First-principles data

Calculations on CsGa<sub>2</sub>Ge<sub>3</sub>SiTe<sub>2</sub> (Amm2) with r2SCAN meta-GGA yield a cell volume per atom of 28.3 Å³/atom.